First-principles data

compound  case  functional  remark  result
bare Mo(110)  band of the antisymmetric N-C stretch of CH3 bonded to N (mixed with the rock of CH3 bonded to N; one mode per cell) at the reacting site before the step NMe2* → NMe* + CH3* (earlier: NMe2 is adsorbed alone), 1.1 nm² cell  rev-vdW-DF2  -  average length of the stretching bonds 1.474 Å
bare (111)-oriented copper surface  C atom (bonded to 3 H and O; one of 4 alike) of intact adsorbed Si(OMe)4, adsorbate coverage of 1.14 per nm²  r²SCAN ΔSCF on r²SCAN+rVV10 geometries  not checked against measurements; the hole is probably overscreened in this small cell  core-level C 1s binding-energy shift (relative to C bonded to 3 H and O in gaseous Si(OMe)4, after adding the adsorbate-free surface's work function) -0.40 eV; final-state (screening) part of the C 1s shift (relative to C bonded to 3 H and O in gaseous Si(OMe)4, after adding the adsorbate-free surface's work function) -1.69 eV
amorphous InGaZnO4 with an amorphous SiO2 overlayer (model #2)  Si atom (bonded to 4 O at 1.61 to 1.64 Å; 6.1 Å from the defect's centre; 1.1 Å into the amorphous SiO2 from the interface) at an O vacancy with added H (charge +3; 0.6 Å into the amorphous InGaZnO4 from the interface) in a stack  DFT-HSE06  one small model of the interface; includes a wider rearrangement of the stack; atoms move off their sites; the passivant doesn't stay bonded at the defect  ground-state Si partial charge from intrinsic atomic orbitals 1.79 e
V_O with added F near the a-HfO2/a-Al2O3 interface  d_int = 0.1 Å (in a-Al2O3, from interface #1)  DFT-HSE06  one site in one model  length of the shortest bond formed by the F atom, with Al, charge state +1 1.823 Å; IAO charge on the fluorine atom (q = +1) -0.48 e
Al(acac)(CH3) fragment (acac = acetylacetonate) on the Al/Ru-terminated RuAl(110) surface  acac: acetylacetonate  rev-vdW-DF2  -  Bader net charge Q_ads -0.54 e; adsorption-induced work function change at a coverage of one adsorbate per 1.01 nm² -0.74 eV; maximum harmonic vibrational wavenumber of the adsorbate 3047 cm-1
Ga-substituted ZnO in the zinc blende structure, 4.17% of cation sites, charge-balanced by empty cation sites (2.08% of cation sites)  fully relaxed, single Zn45Ga2O48 SQS  HSE06 on r²SCAN+rVV10 geometries  this method missed its lab check  computed band gap (counting any defect levels) 2.23 eV
H-covered InP(001)-2×2  reaction GaCl3(g) + H* → GaCl2* + HCl(g) (exchange with a surface group; the molecule's Cl atom bonds to the surface group's H atom, and the rest of the molecule stays on the surface) at a surface P atom, one H on each dimer, 1.39 nm² cell  transition-state theory on RPBE//r²SCAN+rVV10  not checked against measurements; the products lie above the transition state; the saddle may be that of another motion  log10 of the reaction rate per free site in s⁻¹ from the gas at 1 Torr and 550 °C -1.4; log10 of the reaction rate per free site in s⁻¹ from the gas at 1 Torr and 700 °C -0.7; log₁₀ of the first-order rate constant for reaction from the adsorbed state, in s⁻¹, at 400 °C 3.7; log₁₀ of the first-order rate constant for reaction from the adsorbed state, in s⁻¹, at 550 °C 5.5; log₁₀ of the first-order rate constant for reaction from the adsorbed state, in s⁻¹, at 700 °C 6.8
GaN  pair made of Al replacing Ga and Si replacing Ga, charge +1, Cs symmetry, local vibrational mode: the 4th highest of 9 found about its light atoms, mainly a stretch of N-Si  DFT-r2SCAN  further local modes may be missing; may lie within the host's longitudinal optical band  mode frequency (harmonic) 761 cm-1; harmonic vibrational frequency with silicon-30 substituted for the defect's silicon-28 atom 758 cm-1
zinc blende ZnS doped with 16.7% Cd on the cation sites  fully relaxed, single Zn40Cd8S48 SQS  r²SCAN+rVV10  not checked against measurements  relative energy with respect to the wurtzite phase -4.3 meV per formula unit
a-In-Ga-O (cation ratio In:Ga = 1:2)  O atom (bonded to 3 Ga; 2.68 Å from the defect) at an O vacancy (charge 0; the missing O was bonded to 1 In and 2 Ga; nearest metals In at 1.6 Å, Ga at 1.7 Å, Ga at 2.4 Å, Ga at 3.2 Å and Ga at 3.7 Å)  DFT-r2SCAN  not checked against measurements; a learned potential made the glass; with the core hole its sign may differ  initial-state ΔBE(O 1s) vs. the O mean in the defect-free film 0.25 eV; ΔE_B(O 1s, initial state) with respect to the same site in the defect-free cell -0.15 eV
amorphous multicomponent oxide with In, Ga and Zn cations in a mole ratio of 10:1:1  O atom (bonded to 4 In; 2.76 Å from the defect) at an O vacancy holding two H (charge +2; as one H on metal and a hydroxyl; the missing O was bonded to 2 Ga and 1 Zn; nearest metals Ga at 1.8 Å, Zn at 1.9 Å, Ga at 2.8 Å, Ga at 3.2 Å and In at 3.5 Å)  DFT-r2SCAN  such values missed their lab check; a learned potential made the glass  ¹⁷O quadrupolar coupling constant C_Q 3.26 MHz; electric field gradient asymmetry parameter 0.30
reaction Rh(MeCp)(chd)* → Rh(MeCp)* + chd* on Rh(211) precovered with 11.2 H per nm²  1.78 nm² cell, chd: 1,3-cyclohexadiene  optB88-vdW//rev-vdW-DF2  the same calculation in rev-vdW-DF2 missed its lab check on clean surfaces' barriers; DFT didn't follow the whole path; an earlier saddle may be higher; the clean surface's value is doubtful; it binds differently on the clean surface  difference in gas-referenced transition-state energy between the covered and clean surfaces (covered − clean) 1.68 eV
single layer Si2SeTe of SnS type (upper: Si and Se, lower: Si and Te)  in a form that is relaxed from a start with the two planes slid opposite ways, and the metals close together between the chalcogens, on the polar form's lattice  DFT-r2SCAN  not checked against measurements; the gap closes away from the polar form, so it's sensitive to the k-mesh  total energy with respect to the polar structure -590.27 meV per 4-atom cell
bare Ti(0001) facet  reaction ZnEt2 → ZnEt* + Et* (dissociative adsorption), 1.19 nm² simulation cell  r²SCAN+rVV10  not checked against measurements; may bind too weakly, as it quenches the slab's magnetism in r2SCAN+rVV10; r2SCAN+rVV10's magnetism here may be an artefact  energy of adsorption before reaction, with negative values for bound states -1.88 eV
the gas-phase dissociative electron attachment e⁻ + AlMe2(NC4H8) → AlMe2 + NC4H8⁻  ligand: pyrrolidino  CCSD(T)//ωB97X-D3(BJ)  not checked against measurements  thermodynamic threshold (T = 0 K) 3.51 eV
otherwise clean Ge(001)-2×1, strained by −1.5% in its plane  reaction SiH2Cl* → SiHCl* + H* (decomposition of an adsorbed fragment; the group's H moves to a surface Ge atom that is three or more bonds from its site, and its Si atom bonds to a surface Ge atom that is two bonds from its site) at the two atoms of one dimer (Ge-SiH2Cl and Ge-Cl), 2.48 nm² cell  r²SCAN+rVV10  not checked against measurements; the reference surface relaxed to a lower form; the surface rearranged as it relaxed  E_rxn to the product, at the best site located -0.26 eV